First-principles data

| Compound | Space group | Case | Theory | Remark | Defect formation energy [eV] |
|---|---|---|---|---|---|
| Cd2HgZnS4 | Pmm2 | neutral Zn-on-Cd antisite, 32-atom cell, from the pure elements | HSE06 hybrid DFT | doubtful: it includes the strain energy of another functional's geometry | -0.3 |
| Si₄CGe₃ | No. 25 | neutral vacant Si site (next to 4 Ge), 32 atoms per supercell, pure elements as reference | PET-MAD-S 1.6 (machine-learned potential) | - | 2.2 |
| Zn₅SSe₂Te₂ | No. 8 | neutral vacant Zn site (next to 1 S and 3 Se), 30 atoms per supercell, pure elements as reference | SevenNet-0 (machine-learned potential) | - | 1.9 |
| ZrTiSe3Te | Pm | neutral Te-on-Se antisite (site 4 of 6), 24-atom cell, from the pure elements | rVV10 | - | 0.7 |
| Ca₂Ag₇Al₃ | No. 10 | neutral Ca-on-Ag antisite (site 2 of 5), 24 atoms per supercell, pure elements as reference | PET-OMat-S (machine-learned potential) | - | 0.5 |
| CuGaSiSe₄ | No. 82 | neutral interstitial Li, 35 atoms per supercell, pure elements as reference | r2SCAN+D3(BJ)-ATM | - | -0.1 |
| SrRuCoO₆ | No. 149 | neutral vacant O site, 27 atoms per supercell, pure elements as reference | DFT (PBEsol) | doubtful | 2.1 |
| BaPbHgO₂Br₂ | No. 8 | neutral vacant O site (4-fold site), 28 atoms per supercell, pure elements as reference | MACE-MPA-0 (machine-learned potential) | - | 2.8 |